{"compound": "Mo", "system": "(001) film, approx. thickness 8 Å, W instead of the outermost Mo", "method": "r2SCAN", "density of states within about 0.2 eV of the Fermi energy [states/eV per atom]": 1.286}